formula, case, theory, remark, ¹⁷O NMR quadrupolar coupling parameter C_Q [MHz], EFG asymmetry parameter η
low-density a-InGaZnO4 (ρ = 5.53 g/cm³), "O atom (bonded to 3 In and 1 Ga; to 4 In without the defect; 3.84 Å from the defect) at an O vacancy holding one H (charge -1; as H on metal; the missing O was bonded to 4 In; nearest metals In at 1.9 Å, In at 2.0 Å, In at 2.5 Å, In at 2.7 Å and Ga at 3.6 Å)", r²SCAN, "such values missed their lab check; a learned potential made the glass; metals trap two of the electrons, and in HSE06 such forms are almost never as stable as charge +1; includes a lasting rearrangement of the glass", 2.20, 0.53